Calculated properties

crystal & symmetry & system & theory & remark & result \\
\hline
hydroxylated m-ZrO$_{2}$($\bar{1}$11) with 4.5 bridging OH/nm² & - & tetrakis(ethylmethylamido)hafnium adsorbed, lateral cell area: 1.33 nm² & transition-state theory on r²SCAN+rVV10 & not checked against measurements; includes a rearrangement of the surface & Arrhenius E$_{des}$ for intact molecular desorption at 250 °C 2.16 eV; log10 of the pre-exponential factor for molecular desorption in s⁻¹ at 250 °C 24.8; log10 of the rate coefficient for molecular desorption in s⁻¹ at 150 °C -1.0; log10 of the rate coefficient for molecular desorption in s⁻¹ at 250 °C 3.9; log10 of the rate coefficient for molecular desorption in s⁻¹ at 350 °C 7.3; log10 of the rate coefficient for molecular desorption in s⁻¹ at 450 °C 9.7 \\
hydrogenated amorphous silicon carbide (SiC:H) with 42% H (modelled as Si40C44H60) & - & one Ar atom, at one cell's lowest site, centred 2.3 Å from the nearest atom of the undisturbed glass, closest contact Ar to H 2.39 Å & rev-vdW-DF2 on r²SCAN+rVV10 geometries & not checked against measurements; the glass is a bond-switching model & ΔE$_{sol}$ (free gas → dissolved state, negative if exothermic) 0.12 eV \\
aqueous conversion of [WO2(C6H4O2)(OH)(H2O)]⁻ (distorted octahedral, singlet, ligand bound by 2 phenolic O) to [WO2(C6H4O2)(OH)]⁻ (trigonal bipyramidal, singlet, ligand bound by 2 phenolic O) & - & balanced by liquid water; ligand, in any protonation state: catecholate & r²SCAN-D4/SMD//B3LYP-D4 with no outer waters & not checked against measurements & standard-state Gibbs free energy change (25 °C) -1.4 kJ mol⁻¹ \\
ZrNi$_{2}$Si$_{2}$ & No. 139 & r2SCAN-relaxed structure & HSE06 + Boltzmann transport with a constant mean free path & the same calculation in r2SCAN missed its lab check & Hall carrier concentration n$_{H}$ at 295 K (from the magnitude of the mean R$_{H}$) 8.76 ×10²² cm⁻³; μ$_{H}$(295 K) per nm of mean free path 0.728 cm² V⁻¹ s⁻¹ \\
H at the Σ5 symmetric tilt grain boundary on the (310) plane with [001] tilt axis in fcc Cu & - & Γ = 1/0.81 atoms/nm² & RPBE & only its sign in r2SCAN was checked against measurements & Rice-Wang ΔW$_{sep}$ per solute, most favorable free-surface site on either side of the fracture (< 0 embrittling) -0.40 eV \\
amorphous Al2O3 with 7.2 OH per nm² & - & reaction [C4H9O3P]H* + HfCl4 → [C4H9O3P]HfCl3* + HCl at a full inhibitor layer of butylphosphonic acid (bound by BuPO3H2 + OH* → PC4H10O3* + H2O; 5.4 per nm²), 1.11 nm² cell & optB88-vdW//r²SCAN+rVV10 & not checked against measurements; from a constrained structure, not a true saddle; one patch of a glass that a learned potential made; the reference layer relaxed to a lower form; the slab has a lower form; the top may be a constrained point on the way into the layer & ΔE‡ relative to the separated reactants 0.17 eV \\
van der Waals stack of two oppositely oriented PtS$_{2}$ monolayers in the AbC AcB arrangement & - & ε$_{xx}$ = ε$_{yy}$ = -4%, atomic planes listed from the bottom, A/B/C for anions and a/b/c for cations & optB86b-vdW & not checked against measurements; sensitive to the choice of valence shells & d$_{int}$ (distance between the layers' facing atomic planes) 2.941 Å \\
aqueous-phase [MoO(H$_{2}$O$_{2}$)(O$_{2}$)$_{2}$(H$_{2}$O)] & - & roughly pentagonal bipyramidal, singlet, ligand bound by 4 O and 1 OH, protonated at O and coordinated O; ligand, in any protonation state: peroxide & ωB97M-V/SMD//B3LYP-D4 with 12 explicit outer waters & - & net IAO charge on the outer-sphere waters 0.22 e \\
gas-phase reaction Pb(OH) → Pb + OH & - & - & PBE0-D3(BJ) & not checked against measurements; spin-orbit coupling is treated only roughly & BDE at 298 K 261.0 kJ mol⁻¹; ΔS$_{rxn}$ at 298 K and 1 bar 91 J/(mol K) \\
Nb & Im-3m & dissolved Ti & optB86b-vdW on r²SCAN geometries & the same calculation in r2SCAN missed its lab check on differences between solutes & activation energy for vacancy-mediated diffusion at equilibrium, referenced to the most stable site 3.24 eV \\
α-cristobalite SiO$_{2}$(101) surface with 4.9 single silanol groups per nm² & - & C atom (in C5H15N2Si; bonded to 3 H and Si) of the adsorbed product of the step O-H* + SiMe2(NMe2)2 → O-SiMe(NMe2)2* + CH4, surface concentration Γ = 0.61 nm⁻² & HSE06 ΔSCF on r²SCAN+rVV10 geometries & its lab check passed, but had no case like this; the product may have lower forms & C 1s XPS peak position on a binding-energy scale zeroed at the adsorbate-free surface's vacuum level and calibrated with one measured line 289.84 eV \\
coherent epitaxial Mo film on W(100) & - & - & rev-vdW-DF2 & the same calculation in r2SCAN+rVV10 missed its lab check on wetting & wetting energy per atom for monolayer 1 (relative to unstrained bulk metal, negative if wetting is favorable) -0.44 eV; layer-resolved formation energy per atom, ML 2, relative to unstrained bulk metal 0.00 eV; layer-resolved formation energy per atom, ML 3, relative to unstrained bulk metal -0.02 eV; areal energy cost of depositing the first monolayer from the bulk metal (negative if favorable) -0.71 J m-2; adsorption energy per atom of the first monolayer, free-atom reference (positive = exothermic) 7.20 eV; E$_{buried}$ − E$_{overlayer}$ per film atom, for the first monolayer under the top substrate layer 0.41 eV \\
wurtzite BeO & - & H–vacancy defect pair ($\mathrm{H_{i}}$–$\mathrm{V_{Be}}$), lowest-energy configuration for each charge state & HSE06 hybrid DFT & not checked against measurements & relaxation volume of the defect with charge -1, electron chemical potential at the VBM 3.0 Å³; ΔV$_{rel}$ (q = -1, E$_{F}$ = E$_{C}$) -5.0 Å³; sensitivity of the defect formation energy to biaxial tensile strain in the (001) plane, charge state -1, electron chemical potential at the VBM -115 meV/%; strain sensitivity of the defect formation energy under [100] uniaxial tensile stress, signed minimum over orientations (q = -1, Fermi level at VBM) -59 meV/%; maximum strain derivative of the defect formation energy over orientations, uniaxial tension along [100], charge state -1, Fermi level at the VBM -35 meV/% \\
ThSi2-type YSi$_{2}$ & - & r2SCAN-relaxed structure & LAK & - & Fermi velocity averaged over the Fermi surface 7.79 ×10⁵ m/s \\
Rh & No. 225 & jump of one matrix rhodium atom into an adjacent vacant rhodium site, 2.69 Å hop along (0, 0.5, 0.5) in fractional coordinates & RPBE + a wind-force scattering model & the same calculation in r2SCAN missed its lab check; the calculated sign isn't robust; its sign is often wrong in transition metals & K (= Z*$_{w}$·ρ, j ∥ jump direction, negative along the electron flow) -11 μΩ cm \\
amorphous oxide with a metal composition of In:Ga:Zn = 1:2:1 & - & O atom (bonded to 2 In and 2 Zn at 2.06 to 2.14 Å), quenched structure 3, no defects & HSE06 on r²SCAN geometries & such values missed their lab check; a learned potential made the glass & ¹⁷O quadrupole coupling constant (C_Q) 1.95 MHz \\
hydroxylated wurtzite ZnO(0001), with 5.6 bridging OH per nm² & - & reaction O-H* + SnMe(NMe2)3 → O-SnMe(NMe2)2* + HNMe2 (first ligand exchange), 1.08 nm² cell & transition-state theory on r²SCAN+rVV10 & this method missed its lab check on barriers; the polar slab has an unscreened field & common logarithm of the rate constant in s⁻¹ for the adsorbed reactant to cross the barrier at 100 °C 10.2; common logarithm of the rate constant in s⁻¹ for the adsorbed reactant to cross the barrier at 200 °C 10.7; common logarithm of the rate constant in s⁻¹ for the adsorbed reactant to cross the barrier at 300 °C 11.0; common logarithm of the rate constant in s⁻¹ for the adsorbed reactant to cross the barrier at 400 °C 11.3 \\
amorphous oxide with a metal composition of In:Ga:Zn = 2:1:1 & - & O atom (bonded to 1 In, 1 Ga and 2 Zn; 3.09 Å from the defect) at interstitial H (charge -1; as a hydroxyl; nearest metals In at 2.5 Å, In at 2.7 Å, Zn at 2.8 Å, Zn at 2.8 Å and In at 2.9 Å) & LAK on r²SCAN geometries & such values missed their lab check; a learned potential made the glass; the structure isn't a minimum in HSE06; metals trap two of the electrons, and in HSE06 such forms are almost never as stable as charge +1; includes a lasting rearrangement of the glass & ¹⁷O quadrupole coupling constant (C_Q) 3.81 MHz \\
PbPt$_{2}$O$_{4}$ & No. 2 & structure optimized with r2SCAN, axes chosen so that c > b > a & r²SCAN + Boltzmann transport with a constant mean free path & this method missed its lab check; the bands' parts of the mean Hall coefficient nearly cancel, so unequal scattering could change even its sign; so anisotropic that a polycrystal's value can lie far from the mean & ordinary Hall effect (OHE) coefficient averaged over orientations at 295 K (weak field, negative for electrons) 2.38 ×10⁻¹⁰ m³/C \\
cubic diamond (C) & - & W substitutional ($\mathrm{W_{C}}$), charge state +1, 1 unpaired electron & HSE06 hybrid DFT & rough, as its electronic state depends on the k-points & W-C bond length (4 nearest C atoms) 1.85 Å \\
bare Ru(0001) & - & reaction Ru(tmm)(CO)3 → Ru(tmm)(CO)2* + CO* (Ru(tmm)(CO)3 = tricarbonyl(trimethylenemethane)ruthenium) at a full inhibitor layer of butanethiol (bound by BuSH → C4H9S* + ½ H2; 5.7 per nm²), 1.57 nm² cell, gas at 10 Pa & transition-state theory on rev-vdW-DF2//r²SCAN+rVV10 & not checked against measurements; from a constrained structure, not a true saddle; the inhibitors move aside, over an unknown barrier; the top may be a constrained point on the way into the layer; with estimated vibrations & Arrhenius parameter E$_{a}$ for the rate constant from the adsorbed state at 250 °C 4.65 eV; decadic logarithm of the rate coefficient in s⁻¹ for reaction out of the adsorbed state at 250 °C -32.4; log10 of the reactive sticking coefficient at 250 °C -48.0 \\
the gas-phase reaction SnH3(SiMe3) → SnH2 + SiHMe3 & - & - & PBE0-D3(BJ) & not checked against measurements & single-step enthalpy barrier at 298 K 119.5 kJ mol⁻¹; S$_{TS}$ − S$_{reactants}$ at 298 K and 1 bar, single step -3 J/(mol K) \\
β-Si$_{3}$N$_{4}$(0001) with surface densities of 6.0 nm⁻² for NH$_{2}$ and 6.0 nm⁻² for NH & - & band of the N-H stretch of weakly hydrogen-bonded NH2 bonded to Hf and Si (the higher in wavenumber of 2 such; one mode per cell) at the reacting site after the step N-HfCl3* + NH3 → N-HfCl2(NH2)* + HCl (earlier: HfCl4 binds at N-H and loses Cl as HCl), lateral cell size 1.5 nm² & r²SCAN+rVV10 & the product may have lower forms & avg. bond length (stretching bonds) 1.015 Å; Cartesian spring constant between the bonded atoms along the internuclear axis 40.1 eV/Å²; d(H···N) 2.26 Å \\
short-circuited SrRuO$_{3}$/BaTiO$_{3}$/SrRuO$_{3}$ (001) capacitor with a tetragonal P4mm film and RuO$_{2}$-terminated electrodes & - & 17 cation planes thick, ending in BaO, cubic perovskite SrRuO3 strained to fit the film, abrupt single-domain model, with Sr in place of all the outermost cations at its top interface & LDA on r²SCAN+rVV10 geometries & not checked against measurements; sensitive to spin; a band edge may be pinned at the Fermi level; such voltages were far off in lab checks, mostly with the wrong sign & built-in voltage V$_{bi}$ (top minus bottom electron barrier, D = 0) 0.06 V \\
m-HfO$_{2}$ & - & N–H defect pair ($\mathrm{N_{i}}$–$\mathrm{H_{i}}$), total spin moment of 1 μB in the +3 charge state and 0 μB in the +2 charge state, with a metastable structure in the +2 charge state & DD-r²SCAN + one-dimensional multiphonon theory with HSE06 coupling & the pair isn't bound at some charges; the host also self-traps holes; the repulsion is overstated; such values missed their lab check badly, and real capture can be far faster & direct MPE hole capture cross section at room temperature (initial charge +2) 9.2e-21 cm² \\
gas-phase electron-impact dissociative ionization ReBr + e⁻ → Re⁺ + Br + 2e⁻ & - & - & B2GP-PLYP-D3(BJ)//ωB97X-D3(BJ) & not checked against measurements; a ground state's spin is unsure & 0 K thermochemical threshold energy 10.35 eV \\
protolytic elimination of HBr from TiBr$_{4}$ + H$_{2}$O$_{2}$ to form Ti(OOH)Br$_{3}$ in the gas phase & - & - & PBE0-D3(BJ)//ωB97X-D3(BJ) & the same calculation in ωB97M-V missed its lab check on transition metals' reaction enthalpies & heat of reaction ΔH at 298 K -2.9 kJ mol⁻¹ \\
InGaZnO$_{4}$ & No. 10 & Se-on-O substitution ($\mathrm{Se_{O}}$), Ga and Zn ordered in rows, charge +3, spin 1/2, on the O site with 1 Ga and 3 In at a mean 2.15 Å, about C1 symmetry, nucleus: Se with 1 O at 1.84 Å, 2 In at 2.50 to 2.89 Å and 1 Ga at 2.63 Å, part of the defect and with the most spin & HSE06 hybrid DFT & this charge is never the stable one; the isotropic part lacks core polarization; in a test radical the isotropic part was over 25% off the all-electron value & ⁷⁷Se isotropic hyperfine constant a$_{iso}$ 753 MHz; ⁷⁷Se dipolar hyperfine constant T (A∥ = A$_{iso}$ + 2T) 251 MHz \\
rutile-type TiO$_{2}$ with 2 substitutional Al on the Ti sublattice and 1 vacancy on the O sublattice per 8-formula-unit cell & - & lowest-energy configuration found, (110) film coherently strained to IrO$_{2}$, space group Cm, ideal rutile axes with a ≤ b, single domain at 0 K and constant strain & DFT-LDA & the same calculation in r2SCAN+rVV10 missed its lab check; the cell is polar, so this may be a frozen ferroelectric's response; undoped rutile TiO2 comes out much too soft & effective dielectric constant perpendicular to the film plane over a ±1 MV/cm field range 32.8; induced OOP polarization at 1 MV/cm (dielectrically stiffer sense) 2.66 μC cm⁻²; energy stored per unit volume at a through-thickness field of 1 MV/cm of the stiffer polarity 1.32 J/cm³ \\
rutile-type TiO$_{2}$ with 2 substitutional Al on the Ti sublattice and 1 vacancy on the O sublattice per 8-formula-unit cell & - & epitaxial (110) film at 50% of the coherent strain on MoO$_{2}$, lowest in energy of the configurations tested, space group Cm, referred to ideal rutile axes, a ≤ b & GGA-PBEsol & the same calculation in r2SCAN+rVV10 missed its lab check; the cell is polar, so this may be a frozen ferroelectric's response; r2SCAN+rVV10 missed a lab check of how strain shifts anatase's soft mode; undoped rutile TiO2 comes out much too soft & frequency of the soft mode polarized along a 216 cm-1; polar soft-mode frequency ω$_{SM}$ along b 216 cm-1; wavenumber of the soft transverse optical phonon polarised along c 113 cm-1; soft-mode fraction of the ionic dielectric constant along a 0.17; b-axis soft-mode contribution normalized to the b-axis ionic dielectric constant 0.17; soft-mode dielectric strength normalised to the sum over all polar phonons (E ∥ c) 0.63 \\
gaseous SiMe(NHMe) & - & name: methyl(methylamido)silicon & B2GP-PLYP-D3(BJ)//ωB97X-D3(BJ) & not checked against measurements & first vertical ionization energy 8.11 eV; IE_ad 7.64 eV \\
V_O defect in amorphous In-Zn oxide, In/Zn = 2/1 & - & simulation cell of 168 atoms, sample ID 1 & DD-PBE0 + transition-state theory with r²SCAN prefactors & a learned potential made the glass; not checked against measurements & E$_{a}$ of defect diffusion in charge state +2, 100–400 °C 0.84 eV; log D$_{0}$ (base 10, D$_{0}$ in cm²/s) from the Arrhenius relation D = D$_{0}$ exp(-E$_{a}$/kT), q = +2, 100 to 400 °C -0.6 \\